Calculated properties

According to rev-vdW-DF2, the reaction Ir(EtCp)(CO)2* → Ir(cyclo[C(CHCH3)CHCHCHCH])(CO)2* + H* on Ir(111) (remark: this method missed its lab check) has an E_a from the adsorbed reactant of 0.57 eV and a saddle-point energy with respect to the gaseous reactant of -3.07 eV.

At the scalar-relativistic r2SCAN level, an isolated pair of neutral Ar and Kr atoms (lowest electronic state found, spin-unrestricted) shows an excess of α over β electrons at an interatomic distance of 0.5 Å of 2, an excess of α over β electrons at an interatomic distance of 0.6 Å of 2, an excess of α over β electrons at an interatomic distance of 0.7 Å of 2, an excess of α over β electrons at an interatomic distance of 0.8 Å of 2, an excess of α over β electrons at an interatomic distance of 0.9 Å of 2 and an excess of α over β electrons at an interatomic distance of 1 Å of 2.

According to transition-state theory with Eckart tunneling on r2SCAN-D4//ωB97X-D3(BJ), the gas-phase reaction MoOCl4 + SiH(OSiH3)3 → MoH(O)Cl3 + SiCl(OSiH3)3 (second reactant: a molecular model of a hydride; surface modeled: silica) (remark: not checked against measurements; part of the path wasn't followed, so the barrier may be higher) has a common logarithm of the high-pressure limiting rate coefficient in cm³ molecule⁻¹ s⁻¹ at 100 °C of -25.4, a common logarithm of the high-pressure limiting rate coefficient in cm³ molecule⁻¹ s⁻¹ at 200 °C of -23.5, a common logarithm of the high-pressure limiting rate coefficient in cm³ molecule⁻¹ s⁻¹ at 300 °C of -22.1 and a common logarithm of the high-pressure limiting rate coefficient in cm³ molecule⁻¹ s⁻¹ at 400 °C of -21.2.

At the ωB97M-V/SMD//B3LYP-D4 with no outer waters level, [TeO(OH)₂(H₂O)](aq) + HF ⇌ [TeF(OH)₃(H₂O)](aq) (remark: not checked against measurements, and ωB97M-V/SMD's mean absolute error on binding constants is 8.1 log units) shows a logarithm of the equilibrium constant (log_10 K) at 25 °C of 6.2 and a standard reaction Gibbs energy at 25 °C of -35.7 kJ/mol.

According to ωB97M-V//ωB97X-D3(BJ), an intermediate of the gas-phase ligand exchange NiCp2 + AlH3 → NiHCp + AlH2Cp (spin multiplicity 3, containing both old and new bonds) (remark: not checked against measurements) has a H − H(separated reactants) at 298 K of -53.4 kJ/mol.

According to rev-vdW-DF2, an ordered monolayer of the thiol C6H6S (R-SH → RS* + ½ H2, R = phenyl) on bare Mo(110) (4.09 molecules per nm², 2 per cell) has a ⟨N_bonds⟩ (molecule–surface) of 3 per molecule and an average S–Mo bond length (molecule–surface) of 2.44 angstrom.

At the ωB97M-V//r2SCAN+rVV10 level, trimethylsiloxy-functionalized α-cristobalite SiO₂(101) (2.4 OSiMe3 and 2.4 OH per nm²) with adsorbed H₂O (adsorbed without dissociation, 0.61/nm²) (remark: not checked against measurements; one of several forms of this termination) shows an E_slab+ads − E_slab − E_ads,free of -0.75 eV.

At the r2SCAN+rVV10 level, a lone Si atom on a substrate-free monolayer of hexagonal BN with one vacant N site (the relaxed defect's two sides differ, and one is called the upper) (remark: only between two bound sites, not for getting free; leaving the opening costs more) shows a zero-point correction to the barrier to pass through the sheet from where it lands (from above) of 0.01 eV.

According to r2SCAN+rVV10//rev-vdW-DF2, C₂H₂_ads → CHC_ads + H_ads on silicon-terminated Mo₃Si(110) (remark: the same calculation in rev-vdW-DF2 missed its lab check) has an E_a from the adsorbed reactant of 0.88 eV and a saddle-point energy with respect to the gaseous reactant of -1.54 eV.

At the r2SCAN+rVV10 level, monoclinic ZrO₂, space group P21/c, with Ge substituted on 6.25% of the cation sublattice (epitaxially strained to the (001) plane of the polar phase at +2% biaxial strain, in its own lowest-energy orientation, single Zr₃₀Ge₂O₆₄ SQS) shows an average Born effective charge of Ge of 4.44 e, an average Born effective charge of Zr of 5.28 e and an average Born effective charge of O of -2.61 e.

According to CCSD(T)//ωB97X-D3(BJ), the gas-phase dissociative electron attachment e⁻ + ZrCl(OMe) → ZrCl + OCH3⁻ (remark: not checked against measurements; a ground state's spin is unsure) has a 0 K thermochemical limit for the reaction of 3.91 eV.

According to HSE06 ΔSCF on r2SCAN+rVV10 geometries, a Cl atom (in Cl3Si; bonded to Si, and to Zr of the surface; one of 2 alike) of the adsorbed product of the step O-H* + SiCl4 → O-SiCl3* + HCl on hydroxylated monoclinic ZrO₂(-111) surface (4.5 bridging OH/nm²) (coverage 0.75 × 10¹⁴ cm⁻²) (remark: its lab check passed, but had no case like this; the product may have lower forms) has a Cl 2p3/2 BE (vs. E_vac of the adsorbate-free surface, one-point calibration to experiment) of 205.08 eV.

At the scalar-relativistic CCSD(T) level, an isolated pair of neutral Te and Xe atoms (lowest electronic state found, relative to the separate atoms) (remark: not checked against measurements) shows an interaction energy at a separation of 0.8 Å of 810.8 eV, an interaction energy at a separation of 0.9 Å of 520.6 eV, an interaction energy at a separation of 1 Å of 337.6 eV, an interaction energy at a separation of 1.1 Å of 224.9 eV, an interaction energy at a separation of 1.2 Å of 153.9 eV and an interaction energy at a separation of 1.3 Å of 107.4 eV.

At the HSE06 on r2SCAN geometries level, an O atom (neighbours Ga at 1.84 Å (which has 4 O), In at 2.13 Å (6 O), In at 2.27 Å (6 O); 3.88 Å from the defect) at an O vacancy holding one H (charge +1; as H on metal; the missing O was bonded to 1 In, 1 Ga and 1 Zn; nearest metals Ga at 1.8 Å, Zn at 2.0 Å, In at 2.5 Å, Zn at 3.3 Å and In at 3.8 Å) in amorphous 5:1:6 indium-gallium-zinc oxide (remark: such values missed their lab check; a learned potential made the glass) shows a ¹⁷O quadrupolar coupling constant C_Q of 4.82 MHz and a quadrupolar asymmetry of 0.53.

According to ωB97M-V//ωB97X-D3(BJ), gaseous CH2ClBr (name: bromochloromethane) has a first vertical ionization energy of 10.70 eV and an adiabatic ionization energy of 10.44 eV.

According to DD-r2SCAN, interstitial N in wurtzite ZnO in P63mc (in its lowest form at each charge) (remark: not checked against measurements) has a P_min (q = 0), lowest principal value of the elastic dipole tensor P_ij (P > 0 for expansion) of 10.3 eV, an intermediate eigenvalue of the elastic dipole tensor in charge state 0 (positive for lattice expansion) of 10.5 eV and a largest principal value of the elastic dipole tensor in charge state 0 (positive for lattice expansion) of 13.5 eV.

According to PBEsol on rescaled r2SCAN geometries, H trapped at a vacancy of Mo in AlMo₃ in Pm-3n (remark: not checked against measurements) has a log₁₀ c_v for 50% H trapping at 100 °C (c_v in vacancies per host atom) of -11.9, a log₁₀ c_v for 50% H trapping at 400 °C (c_v in vacancies per host atom) of -6.7 and a log₁₀ c_v for 50% H trapping at 800 °C (c_v in vacancies per host atom) of -4.3.

According to PBEsol, Pt_5 on single-layer WSe₂ (best structure from the search, no reaction with the substrate) (remark: the same calculation in r2SCAN+rVV10 missed its lab check; the program warned about an electronic state; a cluster changed between flat and heaped in this method; the flat form may be barely stable, or a saddle) has a cohesive energy per atom of the adsorbed cluster, including its bonding to the surface, vs. free atoms (positive = bound) of 4.17 eV.

According to r2SCAN-D4//ωB97X-D3(BJ), the gas-phase dissociation PdCl2(PMe3) → PdCl(PMe3) + Cl (remark: not checked against measurements) has a BDE at 0 K of 3.54 eV.

According to HISS, an interstitial Co atom in baddeleyite-type hafnium oxide (net spin moment: 2 μB for charge +1, 1 μB for charge 0, metastable defect configuration for charge 0) (remark: the host also self-traps holes; such values missed their lab check) has an E_em for hole capture at q = 0 (vertical, if radiative) of 4.51 eV.

According to r2SCAN+rVV10, the reaction HfCl4 → HfCl3* + Cl* (dissociative adsorption) on pristine Cu₂O(111) surface (1.24 nm² supercell) (remark: the reference surface relaxed to a lower form) has a transition-state interatomic distance of the Hf–O bond made in the reaction of 2.02 angstrom, a transition-state interatomic distance of the Cl–Cu bond made in the reaction of 2.11 angstrom, a d(Hf–Cl) at the TS (bond cleaved) of 3.41 angstrom and a lower-bound estimate of the transition structure's imaginary frequency of 54 cm-1.

At the PBE0-D3(BJ)/SMD//B3LYP-D4 level, the aqueous cleavage of the Si-O bond of SiH2(OSiH3)-OSiH3 (a cluster model of hydrogen silsesquioxane) by water (helped by H3PO4) (3 extra explicit H2O, [etchant] = 1 M, associative pathway) (remark: this method missed its lab check; in ωB97M-V/SMD it lies below a neighboring minimum, so is no barrier from that side) shows a ΔG(TS2, Si–O cleavage + H transfer) vs. separated reactants at 25 °C of 66.2 kJ/mol.

According to r2SCAN+rVV10, a free-standing (111) slab of polar orthorhombic (Pca21) Hf₀.₅Zr₀.₅O₂ with 5 cation layers ([001] polar axis, Hf and Zr on alternating atomic planes, H₂O adsorbed on both surfaces at 1 per 45 Å² each) (remark: not checked against measurements) has a mid-film polar off-centering as a proportion of bulk, measured along the bulk off-centering direction of 74 %, an in-plane polar displacement of cations relative to anions at the film centre (magnitude) of 0.214 angstrom and a mid-film polar displacement δ_z (cations relative to anions, z toward the positive face) of 0.063 angstrom.

At the r2SCAN+rVV10 level, a surface Ti atom (bonded to 5 N, and to N of the adsorbate; level with the adsorbate-free surface's top heavy atom; one of 3 alike) beside adsorbed atomic N on pristine TiN(100) (coverage 0.86 × 10¹⁴ cm⁻²) (remark: a bond of the surface opens) shows a distance from Ti to its nearest bonded N neighbour of 2.02 angstrom, a largest bonded Ti–N distance of 2.16 angstrom and a Ti–N bond length to the adsorbate of 2.19 angstrom.